First-principles data

Crystal  Symmetry  System  Method  Remark  Result
Pt3Se4Te2  P3m1  2D sheet, 1L nanosheet  rev-vdW-DF2  -  enthalpy of formation -0.31 eV atom⁻¹
GeSSe  -  neutral S-on-Se antisite in a sheet, 36-atom cell  SCAN  doubtful  electron affinity 6.06 eV
Pb4SeSTe2  P4/mmm  -  DFT-LDA  doubtful: it includes the strain energy of another functional's geometry  ΔE_mix vs. P4/mmm Pb2SeTe and P4/mmm Pb2STe 2.209 meV/atom
Pb3S2Se  P-3m1  (11-20) surface, 8.4 Å film  GGA-PBE  -  calculated lowest direct band-gap energy E_dir 1.393 eV
PbBr2  P3m1  neutral bromine on the lead site (site 2 of 3), 36-atom host supercell, Br-rich regime  optB88-vdW  doubtful: it includes the strain energy of another functional's geometry  energy of formation -0.24 eV
SnSi3H  -  2D sheet  r²SCAN  -  electron affinity 3.68 eV
NbTaAsP  Imm2  (010)-oriented surface, t_film = 5.1 Å  GGA-PBEsol  -  work function φ 4.50 eV
AlInSe3  R32  -  GGA-PBE  -  highest zone-center phonon frequency of the computed cell 276.0 cm^-1
Sc3AlGa2N6  C2/m  -  GGA-PBE  -  vL (polycrystal) 8.306 km/s; transverse wave speed cT in a polycrystalline solid 4.623 km/s; Debye temperature from elastic constants 701.4 K
Al4P3As  Amm2  carbon dopant on an arsenic site, -1.2% biaxial strain in the (001) plane, 1/4 doping  PBE+D3  -  substitutional energy 1.85 eV
SnPb3O4  Pm  2D sheet, 2-layer  HSE  doubtful  electron affinity 3.12 eV
MgZnO2  P3m1  (11-20) surface, 6.5 Å film  HSE06@PBE  -  E_vac − E_VBM 7.25 eV
In4ZnCdO8  I-4m2  nitrogen dopant on an oxygen site (next to 3 In and 1 Zn), substituted fraction x = 1/16  r²SCAN  -  lattice parameter a 6.441 Å; lattice constant c 9.102 Å; mean dopant–neighbour distance over the 4 closest atoms 2.207 Å; relative change in mean atomic volume 0.476 %
Sc3In2N5  C2/m  neutral O interstitial, 30-atom cell  HSE  -  calculated largest energy gap near the Fermi level 2.293 eV; calculated electronic gap between occupied and empty levels 2.293 eV
Al6P3Sb2As  C2  (100)-oriented surface, t_film = 18.4 Å  PET-OMAD-S (machine-learned potential)  -  γ_surf 0.71 J/m^2
InI  Cmcm  (001)-oriented surface, t_film = 11.7 Å  HSE  -  calculated bandgap 1.98 eV
Zn4Ge2SnSiN8  P1  -  HSE  doubtful: it includes the strain energy of another functional's geometry  ΔE_mix vs. Pc Zn2GeSiN4 and Pc Zn2GeSnN4 -1.653 meV/atom
In2Ga3BAl2P8  Pm  -  PET-MAD-S 1.6 (machine-learned potential)  -  volume per atom 20.4 Å³ per atom
VTl2CS  P-6m2  (11-20)-oriented surface, t_film = 3.4 Å  DFT-LDA  -  E_vac − E_VBM 3.76 eV
Cu6Ni  C2/m  (100)-oriented surface, t_film = 8.4 Å  GGA-PBE  -  average nearest-neighbor distance 2.494 Å; height difference between the highest and lowest nuclei in the film 7.567 Å; minimum distance between any two atoms 2.460 Å
Ta2NbVSe16  I422  -  r²SCAN  -  average DOS within approximately ±0.4 eV of the Fermi level 0.192 states/eV per atom; spin polarization ratio near the Fermi energy 18.00 %; maximum local spin moment 1.189 μ_B
Zn4AgNi3  Cmmm  -  MACE-MPA-0 (machine-learned potential)  -  shear modulus (VRH average) 37.09 GPa; modulus of elasticity (Hill average) 100.8 GPa
ZrSSe  P63mc  -  DFT-LDA  doubtful  average DOS within approximately ±0.2 eV of the Fermi level 0.210 states/eV per atom
Sc4AlGaN6  Cmmm  -  revTPSS  -  volume per atom 10.8 Å³ per atom